## NiCu2Zn (P4/mmm)
r²SCAN, quasi-harmonic to first order results
r²SCAN orientation-averaged coefficient of linear thermal expansion at 300 K: 13.9 ppm/°C
average linear thermal expansion coefficient from 300 to 1000 K calculated with r2SCAN: 14.7 ppm/°C
thermodynamic Gruneisen parameter γth at T = 300 K from the r2SCAN meta-GGA: 2.01
(∂P/∂T)_V at 300 K (r2SCAN): 6.79 MPa/K

## MgZnTeSe (R3m)
r²SCAN+rVV10 results
elastic shear modulus: 20 GPa
elastic modulus (E): 53 GPa

## L10 iron platinum
phonons alone in PBEsol, with the spins held in order, at 300 K results
mean free path of conduction electrons at 300 K limited by lattice vibrations alone: 34.9 nm
phonon contribution to the electrical resistivity at 300 K: 3.91 μΩ-cm

## Hg2SnSiAs4 (#82)
r²SCANh results
total magnetic moment per atom: 0.00 μ_B/atom